Computed values

W18O49 (space group P2/m), +0.75% biaxial strain in the (001) plane
functional: r2SCAN
density of states within about 0.4 eV of the Fermi level: 0.190 states/eV per atom
mean in-plane stress, positive in tension: 3.674 GPa

ZrTiC2 (space group P-3m1)
functional: LDA
formation energy: -0.86 eV per atom

Mo1 S2 Sn1 Te2 (space group P-3m1, trigonal), lattice fixed to that of ZrSnS2Te2
functional: LDA
magnetic moment: 0.31 μB per atom

cadmium magnesium selenide (Cd5Mg2Se7) (space group R3m, rhombohedral)
functional: AM05
theoretical smallest direct gap: 1.000 eV

cadmium tin zinc selenide (CdSnZnSe3) (space group P3m1, trigonal)
functional: rMS-RPBEl
density of states within about 0.2 eV of the Fermi level: 0.113 states/eV per atom

As1 Ca2 Cs2 P1 (space group P4mm, tetragonal)
functional: HSE06
theoretical band gap: 2.31 eV

TiZrTaSe6 (space group P3m1), +1.5% biaxial strain in the (0001) plane
functional: r²SCAN+rVV10
density of states within about 0.2 eV of the Fermi level: 0.379 states/eV per atom
energy relative to the unstrained cell: 4.578 meV/atom
mean in-plane stress, positive in tension: 2.086 GPa

TbCuC2 (space group Amm2)
functional: SevenNet-0 (machine-learned potential)
lowest optical phonon at the zone centre (negative if imaginary): 102.4 cm⁻¹